Ga<sub>3</sub>ScO<sub>6</sub> (space group Cm, #8) ((001) plane strained biaxially by +2%) was studied in DFT (PBEsol) (remark: doubtful), where its directionally averaged hole effective mass (harmonic mean) equals 1.036 m_0.